Calculated properties

r2SCAN+D3(BJ)-ATM gives Mo$_{3}$CP in No. 63 a cell volume per atom of 13 A^3/atom.

PET-MAD-S 1.6 (machine-learned potential) gives zinc-blende beryllium polonide in No. 216 a cell volume per atom of 25 A^3/atom.